Relaxed structures from a DFT study of interstitial C near the interface of SiO2 on the polar faces of 4H-SiC (model 3)

They can include metastable forms and reference structures, such as a clean host or a free molecule. Learned potentials proposed many of the starting structures, and made any amorphous part.

A periodic cell (C92H8O62Si119, charge -2), relaxed in HSE06:
281
Lattice="11.0972 0 0 -0.4268 11.089 0 -0.2774 0.1456 26.3739" pbc="T T T"
C 7.978 0.788 0.66
C 1.987 2.112 0.748
C 10.127 2.997 0.727
C 7.142 3.783 0.7
C 4.113 4.483 0.663
C 5.464 9.627 0.734
C 0.006 0.032 0.801
C 5.016 1.519 0.764
C 1.183 5.202 0.766
C 9.32 5.981 0.804
C 6.304 6.712 0.8
C 3.3 7.492 0.796
C 0.445 8.184 0.75
C 8.497 8.973 0.85
C 2.404 10.418 0.871
Si 9.749 1.238 1.254
Si 6.72 2.033 1.329
Si 3.706 2.733 1.275
Si 0.752 3.452 1.302
Si 8.865 4.247 1.321
Si 5.838 4.984 1.325
Si 2.884 5.766 1.335
Si -0.055 6.479 1.344
Si 4.109 10.868 1.313
Si 8.027 7.201 1.363
Si 4.987 7.931 1.365
Si 10.259 9.412 1.387
Si 7.138 10.174 1.373
Si 2.086 8.722 1.454
Si 1.652 0.48 1.602
C 9.723 1.269 3.2
C 6.735 2.026 3.224
C 3.729 2.753 3.207
C 0.761 3.482 3.22
C 8.869 4.235 3.223
C 5.866 4.976 3.224
C 2.891 5.711 3.245
C -0.075 6.462 3.25
C 8.028 7.208 3.254
C 5.036 7.938 3.27
C 10.193 9.403 3.289
C 7.169 10.16 3.259
C 4.191 10.889 3.255
C 1.613 0.536 3.426
C 2.054 8.673 3.351
Si 8.45 2.504 3.833
Si 5.44 3.251 3.833
Si 2.464 3.987 3.844
Si 10.588 4.732 3.838
Si 7.587 5.469 3.84
Si 6.309 0.296 3.862
Si 3.344 1.032 3.895
Si 0.319 1.778 3.887
Si 4.593 6.214 3.859
Si 1.628 6.948 3.89
Si 9.744 7.686 3.877
Si 6.737 8.429 3.868
Si 3.761 9.172 3.898
Si 8.891 10.639 3.856
Si 0.779 9.886 3.961
C 8.45 2.509 5.742
C 5.455 3.25 5.74
C 10.589 4.735 5.75
C 7.592 5.469 5.746
C 6.321 0.292 5.765
C 3.339 1.037 5.793
C 0.327 1.784 5.787
C 2.47 3.988 5.755
C 4.602 6.208 5.76
C 1.623 6.943 5.79
C 9.736 7.686 5.779
C 6.744 8.424 5.768
C 3.76 9.169 5.798
C 0.768 9.899 5.844
C 8.884 10.64 5.765
Si 8.882 4.238 6.347
Si 1.619 0.55 6.4
Si 9.727 1.278 6.372
Si 6.739 2.018 6.351
Si 3.751 2.764 6.371
Si 0.767 3.505 6.378
Si 5.881 4.977 6.353
Si 2.899 5.711 6.378
Si -0.08 6.457 6.385
Si 8.027 7.194 6.367
Si 5.033 7.931 6.38
Si 2.054 8.666 6.411
Si 10.156 9.409 6.409
Si 7.176 10.145 6.371
Si 4.188 10.892 6.388
C 6.739 2.015 8.241
C 8.89 4.242 8.239
C 5.882 4.979 8.245
C 1.618 0.552 8.304
C 9.731 1.273 8.259
C 3.75 2.767 8.259
C 0.775 3.507 8.277
C 2.899 5.717 8.275
C -0.076 6.468 8.284
C 8.032 7.196 8.258
C 5.029 7.928 8.274
C 2.05 8.671 8.309
C 10.158 9.413 8.309
C 7.176 10.135 8.267
C 4.181 10.89 8.277
Si 7.175 3.748 8.829
Si -0.093 0.052 8.924
Si 8.026 0.777 8.857
Si 5.021 1.533 8.869
Si 2.056 2.279 8.913
Si 10.162 2.996 8.866
Si 4.17 4.483 8.882
Si 1.195 5.233 8.904
Si 9.316 5.972 8.874
Si 6.327 6.706 8.864
Si 3.323 7.434 8.916
Si 0.344 8.191 8.938
Si 8.459 8.909 8.917
Si 5.462 9.654 8.881
Si 2.473 10.4 8.91
C 8.02 0.765 10.732
C 7.181 3.751 10.696
C 6.336 6.711 10.744
C -0.099 0.062 10.84
C 5.011 1.533 10.755
C 2.062 2.287 10.825
C 10.165 2.987 10.75
C 4.164 4.485 10.775
C 1.191 5.237 10.806
C 9.333 5.978 10.761
C 3.316 7.429 10.828
C 8.472 8.899 10.835
C 5.461 9.648 10.768
C 2.472 10.406 10.807
C 0.352 8.207 10.862
Si 6.739 2.018 11.27
Si 8.898 4.242 11.299
Si 5.892 4.981 11.291
Si 1.623 0.558 11.427
Si 9.683 1.289 11.417
Si 0.754 3.513 11.399
Si -0.073 6.474 11.445
Si 8.04 7.153 11.427
Si 5.041 7.917 11.375
Si 7.172 10.135 11.377
Si 4.189 10.89 11.38
Si 3.779 2.777 11.457
Si 2.889 5.696 11.454
Si 2.068 8.697 11.475
Si 10.166 9.434 11.505
C 6.734 1.998 13.08
C 8.926 4.255 13.122
C 5.874 4.989 13.106
C 5.048 7.885 13.247
C 1.625 0.593 13.311
C 9.627 1.303 13.345
C 0.725 3.521 13.281
C 7.16 10.111 13.253
C 4.211 10.885 13.265
C 3.815 2.785 13.436
C 2.883 5.673 13.406
C -0.049 6.487 13.36
C 8.046 7.106 13.354
C 2.102 8.726 13.406
C 10.175 9.462 13.469
Si 6.345 0.335 13.76
Si 0.257 1.798 13.826
Si 8.299 2.657 13.843
Si 4.648 6.145 13.832
Si 6.76 8.353 13.826
Si 3.38 1.028 13.9
Si 5.668 3.304 13.87
Si 10.531 4.763 13.877
Si 7.553 5.265 13.863
Si 3.877 9.162 13.944
Si 2.407 3.914 14.02
Si 1.666 6.993 13.981
Si 9.735 7.684 13.998
Si 8.797 10.663 13.985
Si 0.83 9.995 14.051
C 7.179 3.733 15.085
O 6.477 0.563 15.374
O 0.108 1.87 15.437
O 4.863 5.965 15.441
O 3.446 0.854 15.521
O 10.232 4.837 15.511
H 9.722 7.649 15.48
O 6.733 8.257 15.45
O 1.778 7.177 15.606
O 4.257 9.143 15.575
O 8.481 10.679 15.619
O 2.071 3.633 15.653
O 1.047 10.247 15.694
H 7.179 3.727 16.169
Si 7.138 11.112 16.44
Si 1.036 2.646 16.498
Si 5.579 8.751 16.471
Si 2.431 0.169 16.576
Si 4.726 6.062 17.035
Si 10.549 4.884 17.096
Si 1.88 6.774 17.157
O 1.724 1.444 17.309
O 6.327 9.955 17.255
O 7.951 1.208 17.442
O 0.031 3.426 17.492
O 0.641 5.858 17.474
O 3.195 5.911 17.457
O 5.248 7.535 17.479
O 5.501 4.845 17.718
O 2.776 10.546 17.781
O 9.384 5.496 18.038
O 1.818 7.959 18.228
Si 7.631 1.714 18.927
O 7.05 3.218 18.922
Si 5.736 4.127 19.146
O 10.587 7.656 19.394
Si 2.649 10.542 19.399
Si 9.707 6.281 19.457
O 6.543 0.738 19.63
O 4.49 3.203 19.595
Si 1.01 8.211 19.622
O 9.018 1.703 19.751
O 1.244 9.816 19.816
O 3.931 9.671 19.886
O 3.071 0.968 19.975
O 8.26 6.684 20.015
O 6.003 5.29 20.22
O 10.5 5.201 20.372
O 6.037 7.947 20.457
Si 3.824 2.207 20.706
Si 6.832 6.572 20.752
O 1.635 7.476 20.896
Si 4.902 8.981 20.997
Si 6.283 0.687 21.246
Si 9.046 1.769 21.368
O 4.974 1.539 21.619
O 2.868 3.061 21.662
O 5.69 10.231 21.69
O 9.55 3.215 21.833
O 7.524 1.496 21.878
Si 10.434 4.561 21.86
O 9.941 0.594 21.968
O 3.986 8.108 21.962
O 2.973 5.673 22.107
Si 2.616 7.267 22.19
O 7.102 6.282 22.318
O 0.77 4.281 22.505
Si 2.386 4.265 22.637
O 9.657 5.637 22.763
Si 8.232 5.952 23.425
O 8.763 9.648 23.366
O 1.949 7.754 23.538
Si 9.36 11.168 23.505
O 0.043 0.568 24.187
O 2.852 4.034 24.177
O 8.636 0.861 24.319
O 8.447 7.255 24.323
O 7.883 4.743 24.421
O 6.324 8.716 24.509
Si 7.944 8.768 24.454
O 6.718 2.445 24.732
O 5.346 4.653 24.687
O 5.654 11.128 24.741
O 3.714 9.127 24.808
O 3.453 6.451 24.896
H 0.113 7.725 25.021
O 0.47 9.682 25.054
Si 7.306 1.015 25.194
Si 6.704 3.965 25.219
Si 3.819 4.928 25.173
Si 2.606 7.898 25.169
Si 5.166 9.651 25.245
Si 0.792 0.155 25.601
C 0.687 8.422 25.639
O 1.531 1.726 25.777
O 8.463 9.398 25.833
H 4.71 1.639 26.042
H 9.872 3.161 26.003
H 0.896 5.36 26.041
H 9.053 6.147 26.087
H 6.007 6.88 26.078

A periodic cell (C91H8O62Si119), relaxed in r2SCAN:
280
Lattice="11.0972 0 0 -0.4268 11.089 0 -0.2774 0.1456 26.3739" pbc="T T T"
Si 4.179 10.988 0.352
C 4.106 4.501 0.643
C 3.261 7.464 0.565
C 5.488 9.657 0.619
C 11.064 0.05 0.748
C 8.02 0.816 0.659
C 5.026 1.66 0.728
C 10.128 3.025 0.724
C 7.13 3.778 0.679
C 1.143 5.254 0.74
C 6.289 6.724 0.742
C 2.385 10.427 0.682
C 9.289 5.99 0.77
C 0.317 8.206 0.773
C 8.476 8.995 0.765
C 2.021 2.291 0.947
Si 9.717 1.294 1.282
Si 6.731 2.051 1.327
Si 3.72 2.807 1.347
Si 0.731 3.528 1.312
Si 8.838 4.264 1.306
Si 5.839 5.001 1.296
Si 2.86 5.753 1.272
Si 7.999 7.217 1.313
Si 4.997 7.987 1.251
Si 2.053 8.675 1.321
Si 7.113 10.199 1.31
Si -0.12 6.474 1.363
Si 10.164 9.418 1.44
Si 1.653 0.601 1.473
C 9.722 1.29 3.191
C 6.731 2.042 3.213
C 0.735 3.525 3.235
C 8.848 4.258 3.205
C 5.854 4.999 3.192
C 2.871 5.748 3.182
C -0.111 6.481 3.243
C 8.003 7.234 3.209
C 4.995 7.958 3.173
C 2.031 8.69 3.216
C 7.151 10.176 3.207
C 1.6 0.557 3.322
C 3.731 2.801 3.258
C 10.155 9.435 3.284
C 4.154 10.915 3.4
Si 6.297 0.315 3.835
Si 8.435 2.53 3.836
Si 5.449 3.28 3.845
Si 2.445 4.03 3.849
Si 7.565 5.495 3.826
Si 4.576 6.237 3.82
Si 6.703 8.451 3.825
Si 3.735 9.182 3.84
Si 3.317 1.071 3.866
Si 0.311 1.804 3.875
Si 10.55 4.757 3.855
Si 1.601 6.968 3.853
Si 9.704 7.703 3.875
Si 0.764 9.911 3.903
Si 8.853 10.668 3.859
C 8.433 2.527 5.733
C 5.441 3.27 5.74
C 2.445 4.022 5.746
C 7.568 5.489 5.727
C 4.577 6.227 5.723
C 1.597 6.969 5.75
C 6.709 8.44 5.729
C 6.301 0.307 5.753
C 3.304 1.058 5.782
C 0.312 1.796 5.765
C 10.56 4.755 5.751
C 9.706 7.707 5.763
C 3.725 9.172 5.761
C 0.75 9.918 5.79
C 8.856 10.659 5.752
Si 1.59 0.563 6.398
Si 9.705 1.295 6.374
Si 6.722 2.034 6.354
Si 3.729 2.792 6.366
Si 0.743 3.525 6.381
Si 8.853 4.258 6.355
Si 5.858 5.001 6.351
Si 2.875 5.741 6.373
Si -0.107 6.479 6.383
Si 7.993 7.213 6.362
Si 5.005 7.942 6.365
Si 2.026 8.682 6.399
Si 10.132 9.428 6.397
Si 7.148 10.156 6.367
Si 4.16 10.901 6.363
C 6.711 2.026 8.236
C 8.858 4.257 8.237
C 5.851 4.996 8.237
C 8 7.211 8.248
C 1.59 0.561 8.294
C 9.705 1.287 8.252
C 3.72 2.78 8.251
C 0.746 3.519 8.271
C 2.869 5.736 8.264
C -0.103 6.484 8.274
C 4.998 7.941 8.257
C 2.019 8.685 8.293
C 10.133 9.428 8.292
C 7.146 10.146 8.256
C 4.149 10.9 8.256
Si 7.143 3.762 8.838
Si 10.974 0.064 8.929
Si 7.997 0.787 8.863
Si 4.991 1.542 8.87
Si 2.025 2.29 8.918
Si 10.132 3.01 8.875
Si 4.139 4.5 8.887
Si 1.166 5.247 8.911
Si 9.286 5.987 8.88
Si 6.296 6.721 8.87
Si 3.293 7.449 8.92
Si 0.315 8.204 8.943
Si 8.431 8.922 8.918
Si 5.432 9.665 8.881
Si 2.445 10.41 8.912
C 7.988 0.773 10.736
C 7.145 3.759 10.7
C 6.302 6.72 10.748
C 10.966 0.069 10.841
C 4.979 1.539 10.756
C 2.028 2.293 10.827
C 10.131 2.996 10.755
C 4.129 4.494 10.782
C 1.158 5.246 10.812
C 9.301 5.987 10.766
C 3.282 7.439 10.83
C 8.44 8.909 10.832
C 5.427 9.655 10.768
C 2.438 10.411 10.808
C 0.319 8.214 10.865
Si 6.706 2.025 11.287
Si 8.863 4.25 11.313
Si 5.858 4.989 11.31
Si 1.59 0.563 11.441
Si 9.651 1.296 11.43
Si 0.722 3.52 11.415
Si 8.008 7.163 11.439
Si 5.006 7.924 11.393
Si 7.138 10.142 11.39
Si 4.154 10.895 11.393
Si 3.744 2.783 11.47
Si 2.854 5.707 11.475
Si -0.104 6.482 11.467
Si 2.032 8.702 11.493
Si 10.132 9.442 11.518
C 6.698 2.001 13.098
C 8.887 4.259 13.134
C 5.839 4.991 13.125
C 1.589 0.593 13.324
C 0.691 3.523 13.295
C 5.01 7.886 13.266
C 7.122 10.114 13.265
C 4.172 10.886 13.276
C 9.596 1.304 13.357
C 2.846 5.682 13.435
C -0.082 6.491 13.388
C 8.01 7.115 13.365
C 2.062 8.727 13.429
C 3.775 2.784 13.453
C 10.135 9.465 13.481
Si 6.303 0.336 13.775
Si 0.223 1.799 13.847
Si 6.721 8.355 13.849
Si 3.343 1.025 13.925
Si 8.266 2.659 13.865
Si 5.63 3.305 13.895
Si 10.493 4.761 13.892
Si 7.518 5.27 13.886
Si 4.613 6.143 13.863
Si 2.371 3.919 14.046
Si 1.631 7.001 14.038
Si 9.697 7.688 14.021
Si 3.835 9.163 13.969
Si 8.758 10.666 14.005
Si 0.786 9.997 14.07
C 7.146 3.734 15.114
O 6.416 0.55 15.393
O 3.403 0.83 15.548
O 0.081 1.865 15.46
O 10.18 4.813 15.522
O 4.828 5.933 15.473
H 9.683 7.656 15.504
O 6.682 8.244 15.474
O 4.202 9.134 15.602
O 8.43 10.681 15.64
O 2.037 3.638 15.68
O 1.753 7.203 15.674
O 0.983 10.244 15.716
H 7.15 3.727 16.199
Si 1.005 2.644 16.528
Si 5.523 8.727 16.501
Si 7.076 11.094 16.459
Si 2.374 0.156 16.603
Si 10.486 4.864 17.109
Si 4.678 6.023 17.071
Si 1.834 6.748 17.226
O 1.695 1.444 17.345
O 6.27 9.937 17.283
O 7.863 1.192 17.473
O -0.006 3.42 17.522
O 0.55 5.873 17.486
O 3.141 5.855 17.483
O 5.187 7.507 17.509
O 5.459 4.814 17.781
O 2.674 10.497 17.82
O 9.296 5.443 18.046
O 1.799 7.833 18.422
Si 7.553 1.638 18.974
O 6.959 3.137 19.036
Si 5.651 4.073 19.206
O 10.474 7.608 19.426
Si 2.549 10.48 19.437
Si 9.585 6.234 19.462
O 4.385 3.158 19.638
O 6.52 0.617 19.71
Si 0.881 8.164 19.731
O 8.963 1.613 19.774
O 3.806 9.567 19.905
O 1.133 9.774 19.873
O 8.127 6.653 19.989
O 3.048 0.883 20.076
O 5.906 5.216 20.313
O 10.36 5.155 20.409
O 5.861 7.875 20.496
Si 3.808 2.137 20.773
Si 6.72 6.537 20.765
Si 4.726 8.89 21.048
O 1.318 7.513 21.16
Si 6.252 0.558 21.325
Si 9.031 1.669 21.379
O 5.03 1.552 21.664
O 2.841 2.948 21.776
O 5.484 10.133 21.79
O 9.37 3.155 21.858
Si 10.297 4.474 21.873
O 10.126 0.626 21.965
O 7.604 1.167 21.991
O 3.761 8.024 21.999
O 2.775 5.582 22.096
O 7.047 6.346 22.335
Si 2.431 7.16 22.288
O 0.635 4.102 22.494
Si 2.245 4.16 22.654
O 9.574 5.522 22.847
O 8.436 9.668 23.146
Si 9.36 10.962 23.34
Si 8.173 6.028 23.435
O 1.961 7.422 23.851
O -0.321 10.498 24.02
O 2.646 4.044 24.244
O 8.567 7.351 24.244
Si 7.844 8.781 24.383
O 9.231 0.888 24.481
O 7.63 4.994 24.526
O 6.276 8.576 24.534
O 6.429 10.927 24.531
O 3.93 8.878 24.577
O 7.272 2.449 24.653
O 5.221 3.944 24.654
O 4.038 6.238 24.745
Si 3.156 7.581 25.014
Si 5.2 9.854 25.016
Si 3.871 4.682 25.137
O 4.102 11.173 25.106
Si 7.736 1.003 25.163
Si 6.739 3.849 25.201
Si -0.03 10.777 25.549
O 8.54 9.409 25.737
O 1.534 10.482 25.679
H 4.781 2.115 26.046
H 9.869 3.188 25.998
H 0.817 5.404 26.014
H 6.027 6.883 26.019
H -0.005 8.257 26.05
H 9.046 6.155 26.053
